{"compound": "AgBi2F8", "space_group": "C2/m", "method": "r²SCAN", "remark": "doubtful: the average over energy may be far from the value at the Fermi level itself, and can even change the other way", "electronic density of states near the Fermi level (within about 0.4 eV) [states/eV per atom]": 0.301}
{"compound": "(100)-oriented orthorhombic AlLa3O surface", "space_group": "Cmcm, #63", "system": "7.6 Å film", "method": "MS-PBEl", "remark": "doubtful: it includes the strain energy of another functional's geometry", "surface energy γ [J/m²]": 0.80}
{"compound": "tetragonal SnIn2Te", "space_group": "I-42d, #122", "system": "neutral indium monovacancy (VIn), 32-atom cell, from the pure elements", "method": "r²SCAN+D3(BJ)", "remark": "doubtful", "defect formation enthalpy ΔHf [eV]": 1.39}
{"compound": "orthorhombic Pd2P", "space_group": "Cmc21, #36", "method": "HISS", "computed energy band gap [eV]": 0.00}
{"compound": "tetragonal FeRuLaP2", "space_group": "I-4m2, #119", "method": "PBEsol", "heat of formation [eV atom⁻¹]": -1.06}
{"compound": "tetragonal La4CaSe5", "space_group": "I4/m, #87", "system": "neutral interstitial carbon (C_{i}), 30-atom cell", "method": "PBEsol", "electronic density of states near the Fermi level (within about 0.4 eV) [states/eV per atom]": 0.427}
{"compound": "orthorhombic KFr3Br2Cl2", "space_group": "Cmmm, #65", "method": "r²SCAN", "average volume per atom [Å³ per atom]": 45.0}
{"compound": "Hf4SSe4Te3", "space_group": "P1", "system": "neutral Hf vacancy (next to 2 S and 4 Se), 24-atom cell, from the pure elements", "method": "r²SCAN+D3(BJ)", "remark": "doubtful: the cell, or its vacuum, may be too small for this result", "defect formation enthalpy ΔHf [eV]": 7.14}
{"compound": "(11-20)-oriented rhombohedral ordered In0.25Al0.75P0.75Sb0.25 surface", "space_group": "R3m, #160", "system": "6.1 Å film", "method": "LDA", "electron affinity (EA) [eV]": 5.13}
{"compound": "trigonal ordered Hf2BiAs0.5P0.5", "space_group": "P-3m1, #164", "system": "neutral hafnium self-interstitial (Hf_{i}), 32-atom cell, from the pure elements", "method": "optB86b-vdW", "remark": "doubtful: it includes the strain energy of another functional's geometry", "defect formation enthalpy ΔHf [eV]": 3.84}
{"compound": "rhombohedral MgZrO3 (magnesium zirconate)", "space_group": "R-3, #148", "system": "(10-11)-oriented surface, 8.8 Å film", "method": "rigid-ion Morse (force field)", "surface energy γ [J/m²]": 2.10}
{"compound": "cubic CoIrSc2", "space_group": "Fm-3m, #225", "system": "neutral cobalt antisite on the iridium site (CoIr), 32-atom cell", "method": "r²SCAN+rVV10", "electronic density of states near the Fermi level (within about 0.4 eV) [states/eV per atom]": 0.400, "spin polarization near the Fermi level [%]": -7.35, "total spin moment ms of the cell [μ_B]": 3.183, "largest local magnetic moment (spin contribution) [μ_B]": 1.264}
{"compound": "tetragonal Ag2PdCr", "space_group": "P4/mmm, #123", "method": "r²SCAN", "a [Å]": 3.958, "lattice constant c [Å]": 4.139, "density [g/cm^3]": 9.584, "mean nearest-neighbour distance [Å]": 2.798, "mean nearest-neighbour (NN) distance of silver for a coordination number of 12 [Å]": 2.842}
{"compound": "orthorhombic Cu2GeTe3 (copper germanium telluride)", "space_group": "Cmc21, #36", "method": "r²SCAN+D3(BJ)", "remark": "doubtful: it includes the strain energy of another functional's geometry", "heat of formation [eV atom⁻¹]": -0.08, "experiment": "Cu2GeTe3 (phase not stated): formation enthalpy -92 kJ/mol (298 K, EMF)"}
{"compound": "monoclinic ordered In0.8Ga0.2As0.6Sb0.4", "space_group": "Cm, #8", "system": "neutral indium monovacancy (VIn) (site 1 of 4), 30-atom cell, from the pure elements", "method": "r²SCAN", "remark": "doubtful", "defect formation enthalpy ΔHf [eV]": 2.83}
{"compound": "tetragonal HgZnV6N", "space_group": "I4/mmm, #139", "method": "SevenNet-0 (machine-learned potential)", "average volume per atom [Å³ per atom]": 13.4}